Calculated properties

r2SCAN+rVV10 predicts that CuFeCl6 in R3, No. 146 has a density of 3.10 g/cm3, a ΔE vs. competing phases of 29 meV per atom and an atomisation energy per atom of 2.99 eV/atom. r2SCAN+rVV10 predicts that ordered Rb0.5Na0.5CuO2 in P21/m, No. 11 has a density of 3.99 g/cm3, a ΔE vs. competing phases of 22 meV per atom and an atomisation energy per atom of 3.85 eV/atom. r2SCAN+rVV10 gives CaBe4CN2 in P4/mmm a density of 2.99 g/cm3, a ΔE vs. competing phases of 20 meV per atom and an atomisation energy per atom of 5.30 eV/atom. r2SCAN+rVV10 gives Cd3GaSb3 in P21/c, No. 14 a density of 6.31 g/cm3, a ΔE vs. competing phases of 45 meV per atom and an atomisation energy per atom of 2.26 eV/atom. r2SCAN+D4 predicts that SbSe2Br7 in P21/m, No. 11 has a density of 4.36 g/cm3 and a ΔE vs. competing phases of 95 meV per atom. DFT (r2SCAN) gives SiB4O5N2 in Imm2 a density of 3.39 g/cm3 and an atomisation energy per atom of 6.55 eV/atom. DFT (r2SCAN) predicts that K2AuBi in Cmcm has a density of 5.66 g/cm3, a ΔE vs. competing phases of -40 meV per atom and an atomisation energy per atom of 2.38 eV/atom. DFT (PBE) predicts that YIr2BeB in Fdd2 has a density of 10.67 g/cm3, an atomisation energy per atom of 6.46 eV/atom and a DOS at the Fermi level of 0.21 per eV per atom. DFT (r2SCAN) gives ZrNbAl in Pnma a density of 6.06 g/cm3, an atomisation energy per atom of 5.54 eV/atom and a DOS at the Fermi level of 0.84 per eV per atom. DFT (r2SCAN) predicts that Er2NiSb2 in P-4m2 has a density of 8.81 g/cm3 and a DOS at the Fermi level of 0.143 per eV per atom. r2SCAN+rVV10 predicts that Ca2Pt3O8 in R-3m has a density of 7.75 g/cm3, a ΔE vs. competing phases of 7 meV per atom and an atomisation energy per atom of 5.08 eV/atom. DFT (PBE) gives W5AlC6 in R-3m, No. 166 a density of 13.63 g/cm3, a ΔE vs. competing phases of 117 meV per atom, an atomisation energy per atom of 7.73 eV/atom and a DOS at the Fermi level of 0.30 per eV per atom.